Compound; System; Method; Normal translational energy of TiH at t = 8.8 fs [eV]; Normal translational energy of TiH at t = 19.24 fs [eV]; Normal translational energy of TiH at t = 29.63 fs [eV]; Normal translational energy of TiH at t = 43.13 fs [eV]; Normal translational energy of TiH at t = 59.63 fs [eV]; Normal translational energy of TiH at t = 80.63 fs [eV]
initially clean TiN(100) with 11.2 H atoms added per nm²; recoil ejection of TiH from the surface, single-trajectory MD, 8.857 eV recoil of the whole TiH group along the outward surface normal, 4 Ti-N and 1 Ti-H bonds to the surface, Ti 2.67 Å below the highest atom, 0.71 nm² cell, 0 K; r2SCAN molecular dynamics; 7.89; 6.09; 4.35; 2.75; 1.77; 1.14